First-principles data

With optB88-vdW, we obtain for MoWRu4Ni4 (Amm2) a ΔHf of 0.1 eV atom⁻¹.
Calculations on Sr2Rh (Fm-3m) with PBEsol yield a ΔHf of -0.1 eV atom⁻¹.
Calculations on ScTeSe (Cmcm) with LDA (remark: doubtful: it includes the strain energy of another functional's geometry) yield a ΔHf of -1.2 eV atom⁻¹.
With r2SCAN, we obtain for Sr2As (I4/mmm) a ΔHf of -1.1 eV atom⁻¹.